At the DFT-r2SCAN level, LaPtIn₂ (Cmcm, #63) shows a heat of formation of -0.9 eV/atom.
At the DFT-r2SCAN level, Ba₂Sc₈Co₃Ir₅ (I4/mmm, #139) shows a volume of 21 Å³/atom.
At the DFT-r2SCAN level, full-Heusler LuPd₂Sn shows a heat of formation of -0.9 eV/atom.
According to DFT-r2SCAN, the Mg₂SnGeP₄(100) surface (I4̄, #82) (remark: on (100), next to Mg and Sn) has an Ea(H₂* dissociation, r2SCAN) of 0.77 eV, a r2SCAN activation energy for H₂ dissociation from the gas phase of 0.67 eV and an ETS(H₂ dissociation, r²SCAN) of 0.67 eV.